Computed values

When monoclinic RbAg2PSe3S in #8 is calculated with r²SCAN+rVV10, the effective electron mass at 16° to the [101] direction is 0.18 mₑ, the electron mass parallel to the b-axis is 0.19 mₑ and the effective electron mass at 6° to the [10−1] direction is 0.28 mₑ. When trigonal Li3AcP2 in #164 is calculated with r²SCAN, the effective mass of electrons in the (001) plane is 0.34 mₑ and the effective electron mass in the c direction is 0.55 mₑ. We ran r²SCAN+rVV10 on triclinic C12H12O3 in #2 and found that its effective electron mass at 13° to the [111] direction is 1.9 mₑ, its effective electron mass at 14° to the [01−1] direction is 4.8 mₑ and its effective electron mass at 17° to the a direction is 12 mₑ. We ran r²SCAN on NASICON-type BaZr4(PO4)6 and found that its effective mass of electrons in the (001) plane is 14 mₑ and its effective electron mass in the c direction is 6.0 mₑ. When triclinic CuNi2TeO6 in #1 is calculated with r²SCAN+U, the effective electron mass at 13° to the [011] direction is 3.0 mₑ, the effective electron mass at 11° to the [11−1] direction is 3.9 mₑ and the electron effective mass at 23° from the normal to the ac plane is 25 mₑ. We ran r²SCAN on monoclinic Na3LiZr2S6 in #12 and found that its electron mass parallel to the b-axis is 0.58 mₑ, its effective electron mass at 13° to the [101] direction is 0.66 mₑ and its effective electron mass at 10° to the [10−1] direction is 1.5 mₑ. We ran r²SCAN on orthorhombic Nd7VO4Se8 in #55 and found that its effective electron mass in the c direction is 6.0 mₑ. We ran r²SCAN on monoclinic CaPmReN4 in #11 and found that its electron mass parallel to the b-axis is 0.95 mₑ, its electron effective mass at 6° from the normal to the ab plane is 1.4 mₑ and its effective electron mass at 6° to the a direction is 2.9 mₑ. When NaPrS2 in R-3m is calculated with r²SCAN, the effective mass of electrons in the (001) plane is 0.50 mₑ and the effective electron mass in the c direction is 0.67 mₑ. When trigonal Rb3LiPu2O9 in #164 is calculated with r²SCAN, the effective mass of electrons in the (001) plane is 2.8 mₑ and the effective electron mass in the c direction is 34 mₑ. We ran r²SCAN+rVV10 on monoclinic CsHgAsS3 in #14 and found that its me* (8° from [001]) is 0.31 mₑ, its electron mass parallel to the b-axis is 0.45 mₑ and its effective mass of electrons at an angle of 8° to the normal of the (100) plane is 1.2 mₑ. We ran r²SCAN+rVV10 on tetragonal Cs2SrCaBi2 in #115 and found that its effective mass of electrons in the (001) plane is 0.19 mₑ and its effective electron mass in the c direction is 0.22 mₑ. We ran r²SCAN+rVV10 on triclinic C16H14Cl2N2O2 in #2 and found that its effective electron mass at 29° to the [1−10] direction is 3.3 mₑ, its effective electron mass at 2° to the [110] direction is 3.8 mₑ and its effective electron mass in the c direction is 46 mₑ. When orthorhombic BiCrO4 in #63 is calculated with r²SCAN+U, the electron effective mass me* along the a direction is 4.5 mₑ, the electron mass parallel to the b-axis is 4.8 mₑ and the effective electron mass in the c direction is 5.8 mₑ. When trigonal Cs2LiAgF6 in #164 is calculated with r²SCAN, the effective mass of electrons in the (001) plane is 31 mₑ. When triclinic C32H36Br2N4 in #2 is calculated with r²SCAN+rVV10, the effective electron mass at 3° to the a direction is 1.2 mₑ, the electron effective mass me* (13° off the b-axis) is 8.0 mₑ and the electron effective mass at 12° from the normal to the ab plane is 18 mₑ.